{"formula": "zinc-blende cadmium telluride", "case": "tellurium divacancy (V_Te–V_Te), charge 0, atom: Te with 4 Cd at 2.81 to 2.99 Å, 4.5 Å from the defect", "xc": "PBEsol ΔSCF on r²SCAN geometries", "remark": "such values missed their lab check, which had only other elements", "core-level Te 3d binding-energy shift (relative to the perfect crystal) [eV]": -0.19}